crystal & symmetry & case & theory & remark & enthalpy of formation [eV per atom] & experimental value \\
\hline
SrZnIn$_2$Sn & I4mm & - & DFT (PBEsol) & - & -0.34 & - \\
SrAgBiSe$_3$ & P2$_1$/m & - & vdW-DF3-opt1 & doubtful: it includes the strain energy of another functional's geometry & -0.88 & - \\
YFeC2 & Cc & - & DFT (r2SCAN) & - & -0.29 & - \\
LiBS$_2$ & I$\bar{4}$2d & - & RPA@r²SCAN & - & -1.04 & - \\
Pt2B & P4/mmm & - & MACE-MPA-0 (machine-learned potential) & - & -0.06 & - \\
V$_2$IrRh & Cmmm & superlattice with 2/2 periodicity & PET-OMat-S (machine-learned potential) & - & -0.45 & - \\
Al$_2$Te$_3$ & I4$_1$md & - & hybrid DFT (HSE06) & - & -0.57 & Al2Te3 (phase not stated): formation enthalpy -78 kcal/mol (298 K, combustion microbomb calorimetry) \\
Ca$_2$CdZnSe$_2$S$_2$ & Pmm2 & superlattice with 1/1 periodicity & DFT (r2SCAN) & - & -1.40 & - \\
NaLiPbGeBr$_3$Cl$_3$ & R3 & superlattice with 1/1 periodicity & hybrid DFT (HSE06) & - & -1.27 & - \\
Sn4SSeTe2 & R-3m & - & DFT (PBEsol) & - & -0.36 & - \\
HfSnPb & C2/m & superlattice with 2/2 periodicity & rMS-RPBEl & doubtful: it includes the strain energy of another functional's geometry & -0.10 & - \\
ZrHf$_2$Se & Cmcm & - & MACE-MPA-0 (machine-learned potential) & - & -0.61 & - \\
Sr2RuNbO6 & Fm-3m & - & SevenNet-l3i5 (machine-learned potential) & - & -2.36 & - \\
Hf3Zr3Ru4Ir2 & P4/mmm & 1 + 1 superlattice & SevenNet-0 (machine-learned potential) & - & -0.76 & - \\
LaCoGeP & P4/nmm & - & DFT (r2SCAN) & - & -0.83 & - \\
PbMgSnTe$_3$ & P3m1 & - & rMS-RPBEl & doubtful: it includes the strain energy of another functional's geometry & -0.47 & - \\